Within HSE12+SOC, CsMg2I5 in C2 is found to have an average electron effective mass of 0.33 m_0.